DFT results

PBEsol predicts that Ge5Si3 (Pmm2) (+0.75% uniaxial deformation along [100]) has an E(ε) − E(0) of 0.518 meV/atom and a stress along the uniaxial loading direction (positive for tension) of 1.028 GPa.

r2SCAN gives LiZnC12 (P6/mmm) (+0.8% biaxial strain in the (11-20) plane) a N(E) within ~0.4 eV of E_F of 0.127 states/eV per atom.

LDA predicts that a 2D sheet of aluminum monoselenide (uniaxial strain of +0.75% parallel to the shortest primitive vector) has a m_e* of 0.34 m_0.

PBEsol gives lithium magnesium borate (C2/c) (remark: doubtful) a hole effective mass m_h* harmonically averaged over directions of 2.085 m_0.

PBEsol gives Ti2TaHfSi4 (Pmmm) (+2% (001) biaxial strain) a N(E) within ~0.2 eV of E_F of 0.574 states/eV per atom, an E(ε) − E(0) of 6.085 meV/atom and an average of the two in-plane principal stresses (tension taken as positive) of 3.058 GPa.

LAK predicts that Cr2Ga (I4/mmm) has a N(E) within ~0.2 eV of E_F of 0.742 states/eV per atom and an average Fermi velocity of 3.191 10⁵ m/s.

PBEsol gives LiBiS2 (Amm2) a heat of formation of -0.65 eV/atom.

PBEsol gives Pb2SnSe3 (P-3m1) a mean atomic volume of 27.7 Å3/atom.

GW (G0W0@PBE) predicts that scandium tantalate (Cmmm) has a computed E_g of 4.12 eV.

HSE06@PBE gives In2GaAlO6 (P-6m2) a computed E_g of 3.45 eV.

GLLB-SC predicts that HZO (P-4m2) has a m_e* of 1.14 m_0.

HSE06 predicts that tungsten hexachloride (Im-3m) (+1% biaxial strain parallel to (001), zero out-of-plane strain) has a computed lowest direct band-gap energy E_dir of 2.779 eV.

PBEsol predicts that CuIn (R-3m) (remark: doubtful) has an average Fermi velocity of 11.14 10⁵ m/s.

WC predicts that tetragonal tungsten disilicide (I4/mmm) (-1.2% (001) biaxial strain) has a lowest zone-centre optic mode frequency (negative when imaginary) of 272.6 1/cm.

PBE+D3(BJ) predicts that trigonal selenium (+2.4% (0001) biaxial strain) (remark: without LO-TO splitting) has a highest Γ-point phonon frequency of 208 1/cm. In experiments on unstrained Se (trigonal, P3121), the highest zone-centre phonon is 237 cm⁻¹ (A1 mode, Raman scattering).

GFN1-xTB (tight binding) gives GeSi5 (I-4m2) a G_H of 44.10 GPa, a VRH Young's modulus of 112.3 GPa, a second-order elastic constant C11 of 148.1 GPa, a second-order elastic constant C12 of 38.70 GPa, a second-order elastic constant C13 of 61.23 GPa and a second-order elastic constant C33 of 124.6 GPa.

r2SCAN gives barium indate (I4/mmm) (remark: doubtful: it includes the strain energy of another functional's geometry) a heat of formation of -2.20 eV/atom.

r2SCAN gives MgZn4O5 (C2/m) (-1% biaxial strain in the (001) plane) (remark: doubtful) a hole effective mass m_h* harmonically averaged over directions of 0.882 m_0.

PBE gives Mg4STe3 (P-4m2) (+1.5% biaxial strain parallel to (001), zero out-of-plane strain) a lowest zone-centre optic mode frequency (negative when imaginary) of 48.21 1/cm.

PBEsol predicts that silver chromite (P2/m) has a m_e* of 0.92 m_0.

PBE predicts that Li2HfWS6 (R3) has a mean atomic volume of 19.6 Å3/atom.

PBE gives K2Na2H4SeS3 (Cm) (+2.25% shear strain between [100] and [010]) a m_e* of 0.36 m_0.

GFN1-xTB (tight binding) predicts that GeSi15 (Amm2) (-0.8% (010) biaxial strain) has an E(ε) − E(0) of 1.528 meV/atom and an average of the two in-plane principal stresses (tension taken as positive) of -1.375 GPa.

PBE predicts that rutile SnO2 (P42/mnm) (+1.5% uniaxial strain along [001]) (remark: without LO-TO splitting) has a highest Γ-point phonon frequency of 704 1/cm. Experiment gives unstrained SnO2 (rutile, P42/mnm) a highest zone-centre phonon of 782 cm⁻¹ (single crystal, B2g).